DFT results

Within DFT-r2SCAN, La4RhSi5O18 [P1] is found to have a ρ_calc of 4.56 g/cm³, an energy relative to the most stable decomposition products of 141 meV atom⁻¹ and an energy of cohesion of 6.44 eV atom⁻¹.

Within DFT-HSE06, Ag3InF7 [Cm] is found to have a calculated minimum direct band gap of 0.58 eV.

Within the study of adsorption in HSE06+D4 (starting from r2SCAN+rVV10's structures), a (110) slab of Mg2CdTeSe2 [Cmc21] is found to have a ΔE_ads(CO) at the HSE06-D4 level of -0.52 eV.

Within r2SCAN+rVV10, Hg3CdTe4 [P-43m] is found to have a ρ_calc of 7.31 g/cm³, an energy relative to the most stable decomposition products of 4 meV atom⁻¹ and an energy of cohesion of 1.92 eV atom⁻¹.